Simulation summary

Calculations on the v_Cu-Zn_Cu complex in Cu (at the energy minimum of the migration path) with RPBE (remark: a rival form or path lies close; the same calculation in PBEsol missed its lab check) yield a V_rel of -1.9 Å^3.

With optB88-vdW//r2SCAN+rVV10, we obtain for the reaction O-H* + Hf(NMe2)4 → O-Hf(NMe2)3* + HNMe2 (Hf(NMe2)4 = tetrakis(dimethylamido)hafnium) at a full inhibitor layer of pyridine (bound by pyridine + H* → C5H6N*; 1.4 per nm²), less one molecule per cell, on amorphous TiO2 with 4.1 OH/nm² (1.46 nm² of surface per supercell) (remark: not checked against measurements; one patch of a glass that a learned potential made) a reaction energy to the adsorbed products, relative to the separated reactants of -3.41 eV and a reaction energy to the fully separated products, referenced to the separated reactants of -1.97 eV.

With LAK on r2SCAN geometries, we obtain for an In atom (bonded to 5 O; 3.38 Å from the defect) at interstitial H (charge +1; as a hydroxyl; nearest metals Ga at 2.2 Å, Ga at 2.5 Å, Ga at 2.7 Å, In at 2.8 Å and Ga at 3.3 Å) in amorphous In-Ga-Zn-O (In:Ga:Zn = 2:2:1) (remark: such values missed their lab check, which had only other elements; a learned potential made the glass) an indium-115 quadrupolar coupling C_Q of -385 MHz.

With ωB97M-V//ωB97X-D3(BJ), we obtain for the gas-phase dissociation AcOtBu⁺ → OtBu + CH3CO⁺ (parent molecule: tert-butyl acetate) (remark: not checked against measurements) an energy change on dissociation at 0 K of 1.59 eV.

With RPBE//r2SCAN+rVV10, we obtain for the etch reaction ZrF4(s) + HCOOH(g) → ZrF3(HCOO)(g) + HF(g) of bulk solid phase of ZrF4 (C2/c) (remark: only r2SCAN+rVV10 has a lab check's verdict) a ΔE_rxn per atom removed (overall reaction) of 0.81 eV.

With HISS, we obtain for self-trapped holes (a peroxide at charge +2) in amorphous In-Ga-Zn oxide (In:Ga:Zn = 3:1:2) (on atoms within a few Å of an O site at the top of the valence band, originally bonded to Zn at 1.97 Å, Zn at 1.99 Å, In at 2.09 Å, Zn at 2.17 Å) (remark: a learned potential made the glass; not checked against measurements, and a related check on crystals missed; one site in one model) a (2+/0) thermodynamic transition level below the conduction band edge of 2.04 eV and a (2+/0) thermodynamic transition level above the valence band edge of 1.18 eV.

Calculations on the point defect Ni_i in Ge (uncharged) with HSE06 (partly with r2SCAN force constants) + T-matrix (remark: not checked against measurements; rough, as an atom is too loosely held to be harmonic) yield a ν_res for phonon scattering of 1.6 THz.

Calculations on gaseous MoOCl(NH2) (name: amidochlorooxomolybdenum) with CCSD(T)//ωB97X-D3(BJ) (remark: not checked against measurements) yield an anion VDE of 1.63 eV.